Simulation summary

Nb₂FePdSn₂ [I4̄2d]
functional: HSE06
calculated direct gap Eg^dir: 1.19 eV
calculated Eg^SOC: 0.81 eV
calculated direct band gap with SOC: 1.18 eV

YSe₂ [P2₁/c]
functional: HSE06
calculated direct gap Eg^dir: 1.61 eV
calculated Eg^SOC: 0.53 eV

BaTc(PO₄)₂ [C2/m]
functional: HSE06
calculated direct gap Eg^dir: 3.40 eV

La4AsP2N [Cmcm]
functional: r2SCAN+rVV10
calculated direct gap Eg^dir: 0.37 eV

PbThCl₆ [R3̄]
functional: HSE06
calculated direct gap Eg^dir: 5.13 eV
calculated Eg^SOC: 4.36 eV
calculated direct band gap with SOC: 4.42 eV

Sr₂P₂S₆·10H₂O [P1̄]
functional: HSE06
calculated direct gap Eg^dir: 4.58 eV
calculated Eg^SOC: 4.55 eV

Na₂CaBiH [P4/mmm]
functional: HSE06
calculated direct gap Eg^dir: 1.99 eV
calculated Eg^SOC: 0.46 eV
calculated direct band gap with SOC: 1.42 eV

Cd₂SeS [P3m1]
functional: HSE06
calculated direct gap Eg^dir: 1.73 eV
calculated Eg^SOC: 1.63 eV